crystal	system	functional	remark	log10 of the equilibrium site occupancy (fraction of sites) by the intact molecule at 250 °C, neglecting reactions
clean (0001) surface of ruthenium	Si(NCO)4 adsorbed on a full inhibitor layer of (dimethylamino)trimethylsilane (bound by SiMe3(NMe2) → SiC5H14N* + ½ H2; 1.9 per nm²), less one molecule per cell,, 1.57 nm² cell, gas at 10 Pa	transition-state theory on optB88-vdW//r²SCAN+rVV10	not checked against measurements; with estimated vibrations	0.0
amorphous SiO2 film surface with an areal OH density of 4.1/nm²	tricarbonyl(trimethylenemethane)ruthenium adsorbed on a full inhibitor layer of (dimethylamino)dimethyl(3,3,3-trifluoropropyl)silane (bound by SiMe2(C2H4CF3)(NMe2) + H* → SiC5H10F3* + C2H7N; 2.1 per nm²), 1.45 nm² cell, gas at 10 Pa	transition-state theory on optB88-vdW//r²SCAN+rVV10	not checked against measurements; one patch of a glass that a learned potential made; the slab has a lower form; with estimated vibrations	-6.4